Zn4HgTe5 (R3m) was studied in DFT-LDA, where its hole effective mass (harmonic mean over directions) equals 0.183 m0.
Within vdW-DF-cx, Ga3BN2P2 (No. 115) is found to have a hole effective mass (harmonic mean over directions) of 0.255 m0.
In2SMoO8 (No. 65) was studied in r2SCAN+D3(BJ) (remark: doubtful), where its hole effective mass (harmonic mean over directions) equals 1.117 m0.
Within vdW-DF2, SrGe4Se2S3 (No. 71) (remark: doubtful) is found to have a hole effective mass (harmonic mean over directions) of 0.207 m0.
Ga2Al4P3As3 (No. 25) was studied in TASK, where its hole effective mass (harmonic mean over directions) equals 0.331 m0.
ZrSi2C3 (No. 44) was studied in mBJ, where its hole effective mass (harmonic mean over directions) equals 0.833 m0.
NaSrSCl (R3m) was studied in DFT (r2SCAN) (remark: doubtful), where its hole effective mass (harmonic mean over directions) equals 1.614 m0.
K2Na2HgAs2 (No. 166) was studied in PBEsol+SOC, where its hole effective mass (harmonic mean over directions) equals 1.058 m0, its arithmetic mean of the Voigt and Reuss shear moduli equals 5.58 GPa, its polycrystalline Young's modulus (Hill) equals 15.20 GPa, its C11 equals 30.58 GPa and its C12 equals 9.62 GPa.